First-principles data

PrGaO3 [Pnma] | r²SCANh | mass density: 7.40 g/cm^3 | energy relative to the most stable decomposition products: -13 meV atom⁻¹; vs experiment: density = 7.399 g/cm³ (perovskite, from unit-cell volume)